formula & space group & system & method & remark & result \\
\hline
Si-I & - & B_Si-C_i associate, charge 0, C2v symmetry, local vibrational mode: the 3rd highest of 4, an asymmetric Si-B-Si stretch & PBEsol at r2SCAN's lattice & - & harmonic vibrational frequency (64-site supercell, single k-point) 661 cm^-1 \\
hydroxylated (001) surface of monoclinic HfO2 with 7.6 bridging OH groups per nm² & - & band of the O-H stretch of OH bonded to three Hf (one mode per cell) at the reacting site after the step O-H* + HfCl4 → O-HfCl3* + HCl, lateral cell size 1.1 nm² & DFT (PBEsol) & such values missed their lab check in r2SCAN+rVV10; the product may have lower forms & harmonic vibrational frequency 3585 cm^-1 \\
alpha-Al2O3 & - & Y_Al-H_i associate, charge +1, C1 symmetry, local vibrational mode: the highest of 3, mainly a stretch of O-H & RPBE at r2SCAN's lattice & rough, as the stretch pulls hard on its neighbours & harmonic frequency 3123 cm^-1 \\
bare AlN(10-10) & - & band of the rock of CH3 bonded to Si (the highest in wavenumber of 3 such; one mode per cell) at the reacting site after the step SiMe3(NMe2) → SiMe3* + NMe2*, 0.9 nm² cell & r2SCAN+rVV10 & the product may have lower forms & harmonic vibrational frequency 869 cm^-1 \\
amorphous SiO2 with 4.1 OH per nm² & - & band of the Si-O stretch of OH bonded to Si (mixed with the bend of OH bonded to Si; motion of the slab's own bonds; the higher in wavenumber of 2 such; one mode per cell) at the reacting site after the step O-H* + O-HfCl3* → (O)2HfCl2* + HCl (earlier: HfCl4 binds at O-H and loses Cl as HCl), 1.5 nm² cell & rev-vdW-DF2 & such values missed their lab check in r2SCAN+rVV10; one small patch, and a learned potential made the glass; the product may have lower forms & harmonic vibrational frequency 1001 cm^-1 \\
monoclinic ZrO2 & - & Al_Zr-H_i associate, charge 0, C1 symmetry, local vibrational mode: the 2nd highest of 2, a bend or wag of H across its bond to O & RPBE at r2SCAN's lattice & - & harmonic vibrational frequency (72-site supercell, single k-point) 948 cm^-1 \\
gaseous Te(SH) & - & name: (sulfanyl)tellurium & ωB97X-D3(BJ) & - & mode 1 harmonic frequency (3 modes sorted low to high) 414 cm^-1; mode 2 harmonic frequency (3 modes sorted low to high) 813 cm^-1; mode 3 harmonic frequency (3 modes sorted low to high) 2731 cm^-1 \\
bare Ru(0001) & - & band of the antisymmetric C-H stretch of CH3 bonded to Ru and Si (2 modes per cell) at the reacting site before the step Cl* + SiMe3* → SiMe3Cl (earlier: SiMe3Cl dissociates at its bond to Cl), 1.0 nm² cell & DFT (PBEsol) & such values missed their lab check in r2SCAN+rVV10 & mean harmonic wavenumber weighted by IR intensity 3049 cm^-1 \\
β-Si3N4(0001) with surface densities of 6.0 nm⁻² for NH2 and 6.0 nm⁻² for NH & - & band of the rock of CH3 bonded to O (2 modes per cell) at the reacting site after the step N-H* + Hf(MeCp)2Me(OMe) → N-Hf(MeCp)2(OMe)* + CH4, lateral cell size 1.5 nm² & DFT (PBEsol) & such values missed their lab check in r2SCAN+rVV10; the product may have lower forms & mean harmonic wavenumber weighted by IR intensity 1127 cm^-1 \\
H-saturated Ge(100)-2×1 (two H per dimer, one on each Ge) & - & band of the symmetric C-H stretch of CH3 bonded to N (6 modes per cell) at the reacting site after the step Ge-H* + Hf(NMe2)4 → Ge-Hf(NMe2)3* + HNMe2, lateral cell size 1.3 nm² & rev-vdW-DF2 & the product may have lower forms & mean harmonic wavenumber weighted by IR intensity 2864 cm^-1 \\
anatase (TiO2) & - & N_O-H_i associate, charge 0, Cs symmetry, local vibrational mode: the highest of 2, mainly a stretch of N-H & HSE06 at r2SCAN's lattice & - & harmonic frequency 3409 cm^-1 \\
4H-SiC & - & C_Si-H_i associate, 4H polytype, charge +1, Cs symmetry, local vibrational mode: the 5th highest of 6, mostly of atoms other than the defect's H and C, in a phonon gap & r2SCAN meta-GGA & its lab check passed, but had no case like this & harmonic frequency 659 cm^-1 \\
cuprite Cu2O & - & Na_Cu-H_i associate, charge 0, C1 but nearly Cs symmetry, local vibrational mode: the 2nd highest of 3 & PBEsol at r2SCAN's lattice & - & harmonic frequency 757 cm^-1 \\
molybdenite (MoS2) & P6_3/mmc & O_S-H_i associate, 2H polytype, at the measured lattice, charge +1, C3v symmetry, local vibrational mode: the 2nd highest of 3, a bend or wag of H across its bond to O, 2-fold degenerate & HSE06 hybrid DFT & - & harmonic frequency 818 cm^-1 \\
gaseous Cu(N2) & - & name: (dinitrogen)copper & ωB97X-D3(BJ) & - & mode 1 harmonic frequency (3 modes sorted low to high) 30 cm^-1; mode 2 harmonic frequency (3 modes sorted low to high) 62 cm^-1; mode 3 harmonic frequency (3 modes sorted low to high) 2489 cm^-1 \\
hydroxylated bixbyite In2O3(111) slab carrying 3.4 bridge-bonded OH per nm² & - & band of the bend of OH bonded to Hf and In (the lower in wavenumber of 2 such; one mode per cell) at the reacting site after the step O-H* + HfCl4 → O-HfCl3* + HCl, lateral cell size 1.8 nm² & DFT (PBEsol) & such values missed their lab check in r2SCAN+rVV10; the product may have lower forms & harmonic vibrational frequency 533 cm^-1 \\
gaseous SbI3 & - & name: antimony triiodide & ωB97X-D3(BJ) & - & mode 1 harmonic frequency (6 modes sorted low to high) 58 cm^-1; mode 2 harmonic frequency (6 modes sorted low to high) 60 cm^-1; mode 3 harmonic frequency (6 modes sorted low to high) 81 cm^-1; mode 4 harmonic frequency (6 modes sorted low to high) 223 cm^-1; mode 5 harmonic frequency (6 modes sorted low to high) 224 cm^-1; mode 6 harmonic frequency (6 modes sorted low to high) 224 cm^-1 \\
zinc-blende GaAs & F-43m & Si on Ga's site next to interstitial H, charge 0, C3v symmetry, local vibrational mode: the highest of 3, mainly a stretch of Si-H & HSE06 at r2SCAN's lattice & - & harmonic vibrational frequency (64-site supercell, single k-point) 1900 cm^-1 \\
β-Ga2O3 & C2/m & Si_Ga-H_i associate, charge 0, at a 4-fold site of Ga, C1 symmetry, local vibrational mode: the 3rd highest of 5, a bend or wag of H across its bonds to Si and Ga & PBEsol at r2SCAN's lattice & - & harmonic frequency 1124 cm^-1 \\
cubic GaP & - & Cd_Ga-H_i associate, charge 0, C3v symmetry, local vibrational mode: the highest of 4, mainly a stretch of P-H & r2SCAN meta-GGA & - & harmonic frequency 2536 cm^-1; harmonic vibrational frequency (64-site supercell, single k-point) 2550 cm^-1; harmonic vibrational frequency of the deuterated defect (H → D) 1816 cm^-1 \\
monoclinic HfZrO4 & Pc & F_O-H_i associate, polar orthorhombic phase, Hf and Zr in alternate (001) planes, charge 0, at a 3-fold site of O, C1 symmetry, local vibrational mode: the 3rd highest of 3 & RPBE at r2SCAN's lattice & - & harmonic vibrational frequency (96-site supercell, single k-point) 1025 cm^-1 \\
InGaZnO4 & P2/m & Al on Ga's site next to interstitial H, Ga and Zn ordered in rows, charge +1, C1 but nearly Cs symmetry, local vibrational mode: the highest of 4, mainly a stretch of O-H & PBEsol at r2SCAN's lattice & - & harmonic frequency 3466 cm^-1 \\
gaseous MoFCl2 & - & name: dichlorofluoromolybdenum & ωB97X-D3(BJ) & - & mode 1 harmonic frequency (6 modes sorted low to high) 94 cm^-1; mode 2 harmonic frequency (6 modes sorted low to high) 102 cm^-1; mode 3 harmonic frequency (6 modes sorted low to high) 146 cm^-1; mode 4 harmonic frequency (6 modes sorted low to high) 410 cm^-1; mode 5 harmonic frequency (6 modes sorted low to high) 455 cm^-1; mode 6 harmonic frequency (6 modes sorted low to high) 700 cm^-1 \\
gaseous WSCl2⁻ & - & doublet, anion of: dichlorosulfidotungsten & ωB97X-D3(BJ) & a ground state's spin is unsure & mode 1 harmonic frequency (6 modes sorted low to high) 89 cm^-1; mode 2 harmonic frequency (6 modes sorted low to high) 95 cm^-1; mode 3 harmonic frequency (6 modes sorted low to high) 107 cm^-1; mode 4 harmonic frequency (6 modes sorted low to high) 355 cm^-1; mode 5 harmonic frequency (6 modes sorted low to high) 361 cm^-1; mode 6 harmonic frequency (6 modes sorted low to high) 551 cm^-1 \\